Simulation summary

Calculations on ScPd$_{8}$Al$_{2}$ (Immm) with r2SCAN yield a stiffness coefficient c$_{44}$ of 62.6 GPa, a stiffness coefficient c$_{55}$ of 69.7 GPa and a stiffness coefficient c$_{66}$ of 69.0 GPa. Calculations on Ga$_{2}$MoO$_{4}$(SeO$_{3}$)$_{2}$ (Pnma) with r2SCAN yield a stiffness coefficient c$_{44}$ of 45.8 GPa, a stiffness coefficient c$_{55}$ of 17.7 GPa and a stiffness coefficient c$_{66}$ of 42.0 GPa. Calculations on Ho$_{5}$Ni$_{2}$Sb (I4/mcm) with r2SCAN yield a stiffness coefficient c$_{11}$ of 98.6 GPa, a stiffness coefficient c$_{12}$ of 59.3 GPa, a stiffness coefficient c$_{13}$ of 58.7 GPa, a stiffness coefficient c$_{33}$ of 84.6 GPa, a stiffness coefficient c$_{44}$ of 38.4 GPa and a stiffness coefficient c$_{66}$ of 24.9 GPa. With r2SCAN, we obtain for NiMn$_{2}$N$_{2}$ (I4/mmm) a stiffness coefficient c$_{11}$ of 332 GPa, a stiffness coefficient c$_{12}$ of 138 GPa, a stiffness coefficient c$_{13}$ of 105 GPa, a stiffness coefficient c$_{33}$ of 261 GPa, a stiffness coefficient c$_{44}$ of 86.1 GPa and a stiffness coefficient c$_{66}$ of 178 GPa.